With DD-PBE0 on HSE06 geometries, we obtain for Ge on Zr's site next to Ti on Zr's site in monoclinic ZrO2 in P21/c (charge +1, spin 1/2, about C1 symmetry, nucleus: Ti with 7 O at 1.84 to 2.44 Å, part of the defect, 2.02 Å from the atom with the most spin) (remark: a lower, rearranged state exists) a Voronoi spin population of the atom of -0.032 electrons. Calculations on Ga-site Au (AuGa) in zinc blende GaP (charge -1, spin 1/2, about Cs symmetry, nucleus: P with 4 Ga at 2.36 to 2.38 Å, 7.69 Å from the atom with the most spin, mean of 2 alike) with HSE06 yield a Voronoi spin population of the atom of 0.023 electrons, a s contribution to the site's PAW-sphere spin magnetisation of 0.002 electrons and a p-orbital spin population in the atom's PAW sphere of 0.013 electrons. With PBEsol on HSE06 geometries, we obtain for the vacancy–N complex (VY–NO) in cubic Y2O3 (charge -1, spin 1/2, on the Y site with 6 O at a mean 2.28 Å, about C1 symmetry, nucleus: Y with 6 O at 2.22 to 2.37 Å, 3.31 Å from the atom with the most spin) (remark: this charge is never the stable one) a Voronoi spin population of the atom of 0.006 electrons. With DD-PBE0 on HSE06 geometries, we obtain for Si on Hf's site next to a vacancy of O in HfO2 in Pca21 (charge +1, spin 1/2, on the O site with 4 Hf at a mean 2.18 Å, about C1 symmetry, nucleus: Hf with 7 O at 2.06 to 2.24 Å, 3.77 Å from the atom with the most spin) (remark: the electron may be partly the host's own) a Voronoi spin population of the atom of 0.005 electrons. With DD-PBE0 on HSE06 geometries, we obtain for the B–B complex (BC–BC) in zinc blende SiC (3C polytype, charge -1, spin 1/2, about C2v symmetry, nucleus: Si with 2 C at 1.88 Å and 2 B at 1.96 to 1.97 Å, 1.96 Å from the atom with the most spin) a Voronoi spin population of the atom of 0.107 electrons. With DD-PBE0 on HSE06 geometries, we obtain for Pt in an interstitial position (Pt(i)) in ZB GaAs (charge +1, spin 1/2, about C1 symmetry, nucleus: As with 4 Ga at 2.45 to 2.46 Å, 3.77 Å from the atom with the most spin) a Voronoi spin population of the atom of 0.017 electrons. With r²SCAN on HSE06 geometries, we obtain for the F–B complex (FO–BSi) in HfSiO4 in I41/amd (charge +1, spin 1/2, about Cs symmetry, nucleus: Hf with 8 O at 2.04 to 2.38 Å, 2.38 Å from the atom with the most spin) a Voronoi spin population of the atom of -0.007 electrons. With DD-PBE0 on HSE06 geometries, we obtain for the vacancy–Sn complex (VGa–SnGa) in α-GaN (charge 0, spin 1, about Cs symmetry, nucleus: Sn with 4 N at 1.98 to 2.11 Å, part of the defect, 4.62 Å from the atom with the most spin) a Voronoi spin population of the atom of 0.001 electrons. Calculations on the C–vacancy pair (VGe–CGe) in diamond-cubic Ge in Fd-3m (at the measured lattice, charge -1, spin 1/2, about Cs symmetry, nucleus: Ge with 4 Ge at 2.45 to 2.46 Å, 5.81 Å from the atom with the most spin) with r²SCAN on HSE06 geometries (remark: sensitive to the k-mesh) yield a Voronoi spin population of the atom of 0.012 electrons. Calculations on Si-site Ag (AgSi) in β-Si3N4 (charge +1, spin 2, about Cs symmetry, nucleus: Ag with 4 N at 2.02 to 2.05 Å, part of the defect, 2.03 Å from the atom with the most spin) with DD-PBE0 on HSE06 geometries (remark: the ground state is unsure) yield a Voronoi spin population of the atom of 0.624 electrons. With PBEsol on HSE06 geometries, we obtain for Sn-site Tc (TcSn) in rutile SnO2 in P42/mnm (charge +1, spin 1, about C2h symmetry, nucleus: Sn with 6 O at 2.05 to 2.14 Å, 3.73 Å from the atom with the most spin, mean of 4 alike) a Voronoi spin population of the atom of 0.005 electrons. With HSE06, we obtain for Ti-site Co (CoTi) in anatase TiO2 in I41/amd (charge +2, spin 3/2, about C1 symmetry, nucleus: Co with 6 O at 1.76 to 1.93 Å, part of the defect and with the most spin) (remark: a lower, rearranged state exists) a Voronoi spin population of the atom of 0.961 electrons, a s contribution to the site's PAW-sphere spin magnetisation of -0.004 electrons, a p-orbital spin population in the atom's PAW sphere of -0.004 electrons and an integrated d spin density inside the atomic PAW sphere of 0.936 electrons. With HSE06, we obtain for the F–Mo complex (F(i)–Mo(In)) in cubic In2O3 (charge 0, spin 1, on the In site with 6 O at a mean 2.19 Å, about C1 symmetry, nucleus: F with 1 Mo at 2.07 Å, 2 In at 2.23 to 2.31 Å and 2 O at 2.33 to 2.37 Å, part of the defect, 2.07 Å from the atom with the most spin) a Voronoi spin population of the atom of 0.028 electrons and a p-orbital spin population in the atom's PAW sphere of 0.001 electrons. Calculations on Mg on C's site next to a vacancy of C in C in Fd-3m (charge -1, spin 3/2, about C2h symmetry, nucleus: C with 3 C at 1.49 to 1.51 Å and 1 Mg at 2.09 Å, with the most spin, mean of 4 alike) with r²SCAN on HSE06 geometries (remark: the ground state is unsure) yield a Voronoi spin population of the atom of 0.408 electrons. Calculations on the P–N complex (PIn–NP) in zinc blende InP in F-43m (charge +1, spin 1/2, about C3v symmetry, nucleus: P with 1 P at 2.26 Å and 3 In at 2.61 to 2.65 Å, 4.57 Å from the atom with the most spin, mean of 3 alike) with r²SCAN on HSE06 geometries (remark: this charge is never the stable one) yield a Voronoi spin population of the atom of 0.012 electrons. With DD-PBE0 on HSE06 geometries, we obtain for the vacancy–Y complex (VO–YZr) in HfZrO4 in Pc (polar orthorhombic phase, Hf and Zr in alternate (001) planes, charge 0, spin 1/2, on the O site with 1 Hf and 2 Zr at a mean 2.11 Å, about C1 symmetry, nucleus: Y with 7 O at 2.20 to 3.00 Å, part of the defect, 3.82 Å from the atom with the most spin) a Voronoi spin population of the atom of 0.199 electrons. With DD-PBE0 on HSE06 geometries, we obtain for the Zr–B complex (ZrSi–BSi) in α-quartz SiO2 in P3221 (charge 0, spin 1/2, about C1 symmetry, nucleus: Si with 4 O at 1.60 to 1.61 Å, 4.3 Å from the atom with the most spin) a Voronoi spin population of the atom of 0.000 electrons. Calculations on the Sb–Au complex (SbSi–AuSi) in c-Si (charge +1, spin 1/2, about Cs symmetry, nucleus: Si with 3 Si at 2.31 to 2.40 Å and 1 Au at 2.41 Å, 4.02 Å from the atom with the most spin, mean of 2 alike) with DD-PBE0 on HSE06 geometries (remark: the ground state is unsure) yield a Voronoi spin population of the atom of 0.053 electrons. Calculations on the Zr–Y complex (ZrLa–YLa) in hexagonal La2O3 (charge 0, spin 1/2, about Cs symmetry, nucleus: La with 7 O at 2.38 to 2.68 Å, 4.0 Å from the atom with the most spin, mean of 2 alike) with r²SCAN on HSE06 geometries (remark: this charge is never the stable one) yield a Voronoi spin population of the atom of 0.007 electrons. With PBEsol on HSE06 geometries, we obtain for the Hf–Hf complex (HfAl–HfAl) in α-Al2O3 (charge -1, spin 1/2, about Ci symmetry, nucleus: Hf with 6 O at 2.07 to 2.21 Å, part of the defect and with the most spin, mean of 2 alike) a Voronoi spin population of the atom of 0.306 electrons. Calculations on Al on Si's site next to Y on Zr's site in ZrSiO4 in I41/amd (charge -1, spin 1/2, about Cs symmetry, nucleus: Si with 4 O at 1.61 to 1.63 Å, 4.02 Å from the atom with the most spin) with PBEsol on HSE06 geometries yield a Voronoi spin population of the atom of 0.000 electrons. With r²SCAN on HSE06 geometries, we obtain for the O–Mg complex (ON–MgAl) in w-AlN (charge +1, spin 1/2, about Cs symmetry, nucleus: Mg with 3 N at 1.98 to 2.21 Å and 1 O at 2.02 Å, part of the defect, 2.21 Å from the atom with the most spin) a Voronoi spin population of the atom of 0.020 electrons.